4H-silicon carbide, complex of an arsenic dopant on a silicon site and a vacancy on the carbon sublattice, 4H polytype, charge +2, spin 1/2, on the hexagonal site of C and the hexagonal site of Si, about C3v symmetry, nucleus: C with 4 Si at 1.88 to 1.89 Å, 4.78 Å from the atom with the most spin, mean of 3 alike
functional: r2SCAN on HSE06 geometries
spin-up minus spin-down electron count in the atom's Voronoi cell: 0.012 electrons

diamond cubic silicon, technetium interstitial defect, charge -1, spin 1, about Td symmetry, nucleus: Si with 4 Si at 2.35 to 2.38 Å and 1 Tc at 2.72 Å, 2.72 Å from the atom with the most spin, mean of 6 alike
functional: PBEsol on HSE06 geometries
remark: sensitive to the k-mesh
spin-up minus spin-down electron count in the atom's Voronoi cell: 0.018 electrons